* Si on C's site near the interface of nitrided SiO2 on the polar faces of 4H-SiC, 6.4 Å into the 4H-SiC from interface 1, the Si face, (0001), of 4H-SiC against nitrided SiO2, at a site bonded to 4 Si: HSE06 (remark: one site in one model; this method missed its lab check) isotropic Si-29 hyperfine coupling of the atom with the most spin (charge state +1) -3.8 MHz
* O vacancy near the interface of HfO$_{2}$/SiO$_{2}$ on Si(110), 0.2 Å into the amorphous SiO2 from interface 1, the upper (110) face of Si against SiO2, at a site bonded to 2 Si: HSE06 (remark: one site in one model; this method missed its lab check) isotropic Si-29 hyperfine coupling of the atom with the most spin (charge state -1) -305.7 MHz